When SiHMe3 adsorbed on Ge(100)-(2×1), with one Cl on each dimer atom (intact molecule, surface coverage 0.78 nm^-2) is calculated with ωB97M-V//r2SCAN+rVV10 (remark: not checked against measurements), the adsorption energy (negative if bound) is -0.29 eV.
We ran PBE0-D3(BJ)//ωB97X-D3(BJ) on the gas-phase dissociative ionization e⁻ + TaO(OH)2 → Ta(OH)2⁺ + O + 2 e⁻ (remark: not checked against measurements; a ground state's spin is unsure) and found that its thermochemical threshold energy at 0 K is 14.66 eV.
We ran r2SCAN-D4//PBE0-D3(BJ) on the gas-phase reaction PH2(tBu) + NH3 → PH2(NH2) + isobutane (remark: not checked against measurements) and found that its reaction enthalpy at 298 K is 2.2 kJ/mol.
When an added Si atom (bonded to 5 O at 1.71 to 1.78 Å; 3.4 Å into the monoclinic HfO2(010) from the electrode's outer plane) at Si on Hf's site (3.4 Å into the monoclinic HfO2(010) from the electrode's outer plane) in a stack of TiN(001)/m-HfO2(010)/TiN(001) (+7.5 O/nm²) is calculated with PBEsol ΔSCF on r2SCAN geometries (remark: atoms' shifts narrowly missed their lab check; one small model of the interface; the oxide's binding energies are probably too high), the core-level Si 2p binding energy (from the Fermi level, calibrated to one measured line) is 102.65 eV.
When Ti(CH3) on Si-terminated C54-TiSi2(111) is calculated with rev-vdW-DF2 (remark: this method missed its lab check), the formation energy (against Ti(s), CH4(g) and H2(g)) is -0.08 eV.
When the reaction Hf* + 4 F* + 2 HCl(g) → Hf vacancy + HfF2Cl2(g) + 2 HF(g) at a top Hf atom (originally bonded to 6 F) on amorphous-state HfF4 (1.39 nm^2 surface supercell) is calculated with RPBE//r2SCAN+rVV10 (remark: r2SCAN+rVV10 missed its lab check on which materials etch; one site of one small amorphous model), the overall reaction energy per atom removed is 1.14 eV.
When *CH2C(O)O + *O → *CHC(O)O + *OH on Ir(111) is calculated with harmonic transition-state theory on optB88-vdW//rev-vdW-DF2 (remark: the same calculation in rev-vdW-DF2 missed its lab check on barriers), the log10 of the forward rate constant in s⁻¹ (200 °C, per site at unit coverages) is -2.4, the log10 of the forward rate constant in s⁻¹ (300 °C, per site at unit coverages) is 0.3, the log10 of the forward rate constant in s⁻¹ (400 °C, per site at unit coverages) is 2.3 and the log10 of the backward rate constant in s⁻¹ (300 °C, per site at unit coverages) is 3.0.
We ran HSE on gallium replacing titanium in rutile TiO2 (charge 0, spin 1/2, about C1 symmetry, nucleus: Ti with 6 O at 1.81 to 2.14 Å, 2.14 Å from the atom with the most spin) and found that its principal ⁴⁷Ti hyperfine value (smallest in size) is 2.56 MHz, its principal ⁴⁷Ti hyperfine value (middle in size) is 2.93 MHz, its principal ⁴⁷Ti hyperfine value (largest in size) is 3.25 MHz and its core-polarization part of the isotropic ⁴⁷Ti hyperfine coupling is -0.79 MHz.
When the reaction Bi (adatom) + Ge (top layer) → Bi (top layer) + Ge (adatom) (incorporation of an adatom) on clean Si(001)-2×1, with its top layer of Ge (2.36 nm² cell) is calculated with HSE06-D3(BJ)//r2SCAN+rVV10 (remark: its k-points omit Γ, so the gap may be too wide), the calculated gap of the thin slab with its surface states (with Bi as an adatom) is 0.95 eV, the highest occupied level of the slab (with Bi as an adatom, relative to vacuum) is -5.06 eV, the lowest unoccupied level of the slab (with Bi as an adatom, relative to vacuum) is -4.12 eV, the calculated gap of the thin slab with its surface states (with Bi in the top layer, and the Ge atom that it displaced as an adatom nearby) is 0.83 eV, the highest occupied level of the slab (with Bi in the top layer, and the Ge atom that it displaced as an adatom nearby, relative to vacuum) is -5.27 eV and the lowest unoccupied level of the slab (with Bi in the top layer, and the Ge atom that it displaced as an adatom nearby, relative to vacuum) is -4.44 eV.
We ran harmonic transition-state theory on rev-vdW-DF2 on surface scission of the Hf–N(CH3)2 bond, Hf(N(CH3)2)* → Hf* + N(CH3)2*, on HfN(100) with mixed Hf/N termination (remark: this method missed its lab check on barriers; the program warned about an electronic state) and found that its log10 of the forward rate constant in s⁻¹ (200 °C) is -0.2, its log10 of the forward rate constant in s⁻¹ (300 °C) is 2.1, its log10 of the forward rate constant in s⁻¹ (400 °C) is 3.6 and its log10 of the backward rate constant in s⁻¹ (300 °C, per site at unit coverages) is 8.6.
We ran DD-RSH-CAM on tantalum replacing lead in tetragonal PbTiO3 (remark: spin-orbit coupling matters here, and is left out; less sure for a partly filled d or f shell) and found that its transition level above valence band (+3/+2) is 2.68 eV and its transition level below conduction band (+3/+2) is 1.20 eV.
When the etch step ClF3(g) → ClF (near the surface, with no covalent bond to it) + 2 F (each on 1 Si) (ClF3 breaking its Cl-F bond) on pristine Si(100) in the p(2×2) asymmetric-dimer structure (supercell cross-section 1.18 nm²) is calculated with r2SCAN+rVV10, the change in the cell's outward dipole (with the products adsorbed, from the surface before the step) is -0.23 e Å.
We ran HSE06 (partly with r2SCAN force constants) + T-matrix and Boltzmann transport on substitutional indium in cubic diamond (C) (defect conc. 1E20/cm3, q = +1, 2 unpaired e⁻, excl. free-carrier scattering) (remark: the same calculation in r2SCAN missed its lab check on dopants that give free carriers; leaves out scattering by the defect's spin or reorientation; rough, as its spin state depends on the k-points) and found that its mean phonon-defect scattering rate (4 THz) is 19 ns⁻¹, its mean phonon-defect scattering rate (6 THz) is 640 ns⁻¹, its mean phonon-defect scattering rate (8 THz) is 98 ns⁻¹, its mean phonon-defect scattering rate (12 THz) is 190 ns⁻¹, its mean phonon-defect scattering rate (16 THz) is 190 ns⁻¹ and its mean phonon-defect scattering rate (24 THz) is 150 ns⁻¹.
When the vacancy-nitrogen pair (V_{In}–N_{O}) in indium gallium zinc oxide (InGaZnO4) in P2/m, no. 10 (Ga and Zn ordered in rows, charge +4, C1 symmetry, local vibrational mode: the highest of 5) is calculated with r²SCAN (remark: its lab check passed, but had no case like this; the structure may be metastable in r2SCAN), the harmonic wavenumber is 1494 cm-1, the harmonic wavenumber (¹⁵N in place of ¹⁴N at the defect's N) is 1459 cm-1 and the harmonic wavenumber (¹⁸O in place of ¹⁶O at an O 1.23 Å from the defect's N) is 1478 cm-1.
When the gas-phase reaction CHFI2⁻ → CHFI⁻ + I is calculated with ωB97M-V//ωB97X-D3(BJ) (remark: not checked against measurements), the dissociation energy at 0 K is 1.66 eV.
We ran r2SCAN+rVV10 on a free-standing (111) film of 5 cation layers cut from non-polar orthorhombic (Pbcn) HfO2 (indexed on a 4.9 × 5.7 × 5.2 Å cell, at -3% biaxial strain, bare) (remark: not checked against measurements; the film left that phase as it relaxed, and what it became depends on the search) and found that its excess energy per surface area (mean of both faces, relative to the equally strained crystal) is 1.370 J/m², its energy relative to the bulk monoclinic (P21/c) phase without strain is 571.7 meV per cation and its magnitude of the difference between its faces' vacuum levels is 0.00 eV.
When CH3C(CH2)(CH3)N(ads) → CH3C(CH2)CH3(ads) + N(ads) on Si-terminated Mo3Si(110) is calculated with RPBE//rev-vdW-DF2, the activation barrier from the adsorbed reactant is 0.87 eV.
We ran PBEsol on HSE06 geometries on the vacancy-silicon pair (V_{N}–Si_{N}) in β-Si3N4 in P63/m, no. 176 (charge -3, spin 1/2, on the N site with 3 Si at a mean 1.74 Å and the N site with 3 Si at a mean 1.74 Å, about C1 symmetry, nucleus: Si with 3 N at 1.75 to 1.80 Å and 1 Si at 2.18 Å, 5.21 Å from the atom with the most spin) (remark: the isotropic part lacks core polarization) and found that its isotropic ²⁹Si hyperfine coupling a is -53.6 MHz and its axial ²⁹Si hyperfine coupling b (A∥ = a + 2b) is -2.54 MHz.
We ran r2SCAN+rVV10//rev-vdW-DF2 on CHC adsorbed on CO-precovered Ru(0001) with 7.9 CO per nm² (cell cross-section 1.02 nm^2) (remark: the same calculation in rev-vdW-DF2 missed its lab check on clean surfaces) and found that its formation energy (against CH4(g) and H2(g)) is 2.47 eV and its change in adsorption energy from the clean surface (positive if weaker) is 0.48 eV.
We ran PBEsol + transition-state theory with r2SCAN vibrations on calcium silicide (CaSi) in Cmcm, no. 63 (Ca-rich by 0.2 at.%) (remark: the same calculation in r2SCAN missed its lab check on diffusion in compounds; a lower path may exist) and found that its Arrhenius activation energy at 300 °C of the net-transport (not tracer) diffusivity of Si (along b) is 3.09 eV, its log10 of the net-transport (not tracer) diffusivity of Si in cm²/s at 100 °C (along b) is -43.5, its log10 of the net-transport (not tracer) diffusivity of Si in cm²/s at 300 °C (along b) is -28.8 and its log10 of the net-transport (not tracer) diffusivity of Si in cm²/s at 400 °C (along b) is -24.8.
We ran PBEsol + Landauer transport on the bcc Mo(110) / C54 TiSi2(001) junction (bottom layer first, surface-cell ratio 11:4, at most 2% strain, each crystal's close-packed direction rotated by 12° relative to that of the one below, lattice parameters ordered a < b < c) (remark: the same calculation in r2SCAN missed its lab check on sharp joins of pure metals; an idealized interface) and found that its specific resistance is 1.72 fΩ m², its mean electron reflection probability (incident from the lower Mo) is 72.7 %, its mean electron reflection probability (incident from the upper TiSi2) is 38.8 % and its Landauer conductance per area is 0.3247 ×10¹⁵ S/m².
We ran r²SCAN on interstitial O in amorphous In-Ga-Zn-O with an In:Ga:Zn atomic ratio of 2:3:1 (at a site where it rests at charge 0 as a peroxide ion, with O bonded to Ga at 1.93 Å, In at 2.18 Å, In at 2.41 Å, and O bonded to Ga at 2.04 Å, Ga at 2.25 Å) (remark: a learned potential made the glass; not checked against measurements, and a related check on crystals missed; the RPA puts such levels lower in energy; one site in one model) and found that its transition level below conduction band (0/-2) is 1.06 eV.
We ran r²SCAN on V_AlV_Sc in intermetallic Al3Sc in Pm-3m, no. 221 (remark: not checked against measurements) and found that its binding energy (positive if they attract) (Al vacancy and Sc vacancy) is -0.01 eV.
When the initial uptake of bis(ethylcyclopentadienyl)ruthenium after the inhibitor butylphosphonic acid (100 Pa; a layer with a one-molecule gap in each cell wherever it stays, which leaves SiOCH with none) on TiN(111), with a full layer of O in the places of the next N, and H on one O in three versus methylated amorphous SiO2 (a model of SiOCH), with 2.8 Si-CH3 and 1.4 OH per nm² (precursor at 10 Pa) is calculated with transition-state theory on rev-vdW-DF2//r2SCAN+rVV10 (no better than guessing on published processes) (remark: this method missed its lab check on sticking probabilities; first steps on ideal surfaces, not a film's selectivity; one patch of a glass that a learned potential made; the slab may have a lower form; this approach missed its lab check on selectivity; uptake on SiOCH may be too high; uptake on oxidised TiN is rough), the log10 of the uptake rate on oxidised TiN over that on SiOCH (250 °C) is 2.3 and the log10 of the uptake rate on oxidised TiN over that on SiOCH (350 °C) is 1.3.